| crystal | symmetry | case | functional | result |
|---|---|---|---|---|
| ZrNbSi2As2 | P4mm | - | GGA-PBEsol | density of states within about 0.2 eV of the Fermi level 0.256 states/eV per atom; shear modulus (Hill average) 99.73 GPa; Young's modulus (Hill average) 244.5 GPa; elastic constant C11 260.4 GPa; elastic constant C12 88.40 GPa; elastic constant C13 85.41 GPa |
| V2Sn3Se10 | C2/m | - | HSEsol | largest spin moment on one atom 1.733 μB |
| Hf4Pt4TlInSb2 | I-4 | - | r²SCAN+rVV10 | volume 21.2 Å³/atom |
| Li2Ga2SiS6 | Cc | - | HSE | mean electron mass 0.44 m_e |
| Al2Ti2O7 | C2/m | - | r²SCAN | energy of formation -3.21 eV/atom |
| W3Se2Te4 | P3m1 | -0.8% uniaxial strain along [1-100] | rev-vdW-DF2 | hole mass (harmonic mean over directions) 0.677 m_e; energy relative to the unstrained cell 0.730 meV/atom; uniaxial stress, positive in tension -1.163 GPa |
| V3WTi2C6 | P-3m1 | on the lattice of Ta3WTi2C6 | GGA-PBEsol | calculated band gap 0.00 eV |
| KPN5O2 | P21/c | - | GGA-PBEsol | lowest optical phonon at the zone centre (negative if imaginary) 23.71 cm⁻¹ |
| chrysene (C18H12) | - | at 0.5 GPa | HSE06+D3 | longest distance from C to its first shell of neighbours 1.442 Å; change in volume -3.663 % |
| TiSi (titanium monosilicide) | Cmmm | +1.5% uniaxial strain along [001] | r²SCAN | volume 14.4 Å³/atom |
| Ti2Co3Al | Cmmm | - | GGA-PBEsol | energy of formation -0.52 eV/atom |
| Pd5Li2Sb | I4/mmm | - | PET-OMat-S (machine-learned potential) | bulk modulus 98 GPa |